DFT results

NaCuSbTe3 in P21/m by r2SCAN+rVV10 -> per-atom electron population of the occupied Cu(3d) states 9.8, mean energy of the filled copper 3d states measured from the Fermi level -2.47 eV, per-atom electron population of the occupied Sb(5s) states 1.9, mean energy of the filled antimony 5s states measured from the Fermi level -8.86 eV, per-atom electron population of the occupied Sb(5p) states 2.7, per-atom electron population of the occupied Te(5s) states 1.8
Ca(H₂SO₄)₂(HSO₄)₂ in P1̄, no. 2 by r2SCAN+rVV10 -> per-atom electron population of the occupied H(1s) states 0.4, normalized first moment of the occupied H 1s projected density of states about the VBM -8.23 eV, per-atom electron population of the occupied S(3p) states 1.3, normalized first moment of the occupied S 3p projected density of states about the VBM -6.21 eV, per-atom electron population of the occupied O(2p) states 4.9, normalized first moment of the occupied O 2p projected density of states about the VBM -2.87 eV
Tl2Ca2USe6 in C2/m by r2SCAN+rVV10 -> per-atom electron population of the occupied Se(4p) states 4.6, normalized first moment of the occupied Se 4p projected density of states about the VBM -1.51 eV
potassium chlorate(V) in Pnma, no. 62 by r²SCAN -> per-atom electron population of the occupied K(3p) states 6.0, normalized first moment of the occupied K 3p projected density of states about the VBM -10.77 eV, per-atom electron population of the occupied Cl(3p) states 2.4, normalized first moment of the occupied Cl 3p projected density of states about the VBM -6.53 eV, per-atom electron population of the occupied O(2p) states 4.8, normalized first moment of the occupied O 2p projected density of states about the VBM -2.46 eV